1. rhombohedral Sc4SbS3 (R-3m): r²SCAN formation energy -1.82 eV per atom
2. hexagonal Fe3SnGe2 (P6/mmm): r²SCAN formation energy 0.04 eV per atom
3. Sc5SiSe4 (I4/m): r²SCAN formation energy -1.67 eV per atom
4. rhombohedral CaBi2Te4 (R-3m): r²SCAN formation energy -0.72 eV per atom
5. triclinic La7Ga16TaO36 (P1): r²SCAN formation energy -2.56 eV per atom
6. monoclinic Sb4Te5S (Cm): r²SCAN+rVV10 formation energy -0.13 eV per atom
7. orthorhombic HfIrCu (Cmcm): r²SCAN formation energy -0.56 eV per atom
8. monoclinic IrS4 (C2/m): r²SCAN formation energy -0.23 eV per atom
9. CoNi8 (I4/mmm): r²SCAN+rVV10 formation energy -0.01 eV per atom
10. ZrTi3N (Pm-3m): r²SCAN formation energy -0.75 eV per atom
11. Y2Rh3Al9 (Cmcm): BEEF-vdW formation energy -0.82 eV per atom
12. C2O2N2Br2 (P21/c): r²SCAN+rVV10 formation energy -0.14 eV per atom
13. rhombohedral PdZn8In7P8S8 (R3m): B3LYP formation energy -0.59 eV per atom
14. tetragonal AuInSe2 (I-42d): r²SCAN formation energy -0.38 eV per atom
15. Hf18Cu24Si12C (Amm2), no spin: r²SCAN formation energy -0.51 eV per atom
16. rhombohedral Fe30Pd23 (R-3): r²SCAN formation energy -0.02 eV per atom